Computed values

formula, space group, theory, Debye temperature derived from elastic moduli [K]
tetragonal ordered W2.5Mo0.5Ni, P-4m2, PBEsol, 389.3
Ti2CPb, C2/m, PBEsol, 356.9
orthorhombic ordered ScTa0.5Nb0.5O4, Immm, MACE-MPA-0 (machine-learned potential), 568.0
orthorhombic Sr3Ga4, Immm, PBEsol, 243.5
CaMg5ZnCu, Imm2, PET-OMat-S (machine-learned potential), 292.2
ZrFe2OsB2, Cmmm, MACE-MPA-0 (machine-learned potential), 535.7
monoclinic LuLi3Ag2, C2/m, PET-OMAD-S (machine-learned potential), 214.6
monoclinic BaZrP2, C2/m, PBEsol, 340.7
rhombohedral ZrTiV3Ir, R3m, PET-MAD-S 1.6 (machine-learned potential), 332.7
orthorhombic ordered Mg0.5Zn0.5GaAlO4, Imm2, MACE-MPA-0 (machine-learned potential), 640.2
tetragonal ZrSnSiGeO8, I-4m2, rigid-ion Morse (force field), 546.3
Y4PtCu3, Pmm2, PBEsol, 224.8
cubic Zr3ScCo8Al4, Pm-3m, r2SCAN, 476.7
tetragonal CuAgGa2Se4, I-4, PBEsol, 242.0
orthorhombic CaPdIn2, Cmcm, PBEsol, 241.3
monoclinic Rb2CaZn2SeS3, Cm, r2SCAN, 255.0
rhombohedral ordered Mg0.25Cd0.5Hg0.25Te, R3m, PBEsol, 156.4
monoclinic Mg2La8In, C2/m, PBEsol, 163.8
orthorhombic ordered Mg0.5Hg0.5Te, Pmn21, PBEsol, 151.8
orthorhombic V11Mo, Immm, PBEsol, 365.2
monoclinic Y2Fe2CSn2, C2/m, PBEsol, 331.3
orthorhombic CdPbAsSb, I212121, PET-MAD-S 1.6 (machine-learned potential), 162.3
monoclinic MoCo4, C2/m, r2SCAN, 422.1
Y5AgS4, C2/m, PET-MAD-S 1.6 (machine-learned potential), 304.5
tetragonal Y2SnS, I41/amd, HSE06, 315.6
orthorhombic Na4CuAgCl6, Cmmm, MACE-MPA-0 (machine-learned potential), 232.8
triclinic LaY3Cu4S4Te4, P1, HSE06, 260.8
trigonal HgZn2S3, P3m1, LDA, 247.3
Ti5Pd, P2/m, r2SCAN, 336.1
Ga13N2, R-3m, PBEsol, 299.4
Na3HClF, C2/m, PBEsol, 350.7
Ga3Al2N2P3, Cm, PBEsol, 522.5